Calculated properties

crystal  case  theory  remark  work of cleaving inside the Cu, leaving its interfacial layer attached [J/m²]
the coincidence interface of Cu(111) with Mo(110)  matched at 10:8 surface cells, rotated by 5.3°, Mo strained by 0.3% and -1.7%  r2SCAN+rVV10  not checked against measurements; an idealized interface  3.72
coincidence interface of Cu(111) with Si-terminated 3C-SiC(111)  coincidence-site match of 13:9 surface cells, θ = 13.9°, SiC strain -1.4%, -1.4%  r²SCAN  not checked against measurements; an idealized interface  2.95